First-principles data

| formula | symmetry | system | method | remark | result | measured |
|---|---|---|---|---|---|---|
| bcc Fe | Im-3m | neutral N interstitial, 32-atom cell | PBE | - | density of states within about 0.4 eV of the Fermi energy 0.880 states/eV per atom; near-EF spin polarization 20.19 %; M_tot per cell 70.71 Bohr magnetons; largest single-site spin moment (m_max) 2.340 Bohr magnetons | - |
| rhombohedral SiC | R3m | (11-20) facet, thickness t = 4.6 Å | revPBE | doubtful: it includes the strain energy of another functional's geometry | surface energy per unit area 2.67 J/m^2 | SiC (phase not stated): mean surface energy 2.8 J/m² (ceramic) |